First-principles data

With r2SCAN shifted to the HSE06 gap, we obtain for EuOF (R-3m) an onset of direct absorption at 1 per μm of 3.52 eV, a computed onset above band gap of 0.21 eV, an onset of direct absorption at 10 per μm of 3.76 eV, a direct absorption at 589 nm of 0.00 per μm and an efficiency of an ideal solar cell 0.5 μm thick by direct absorption of 1.1 %.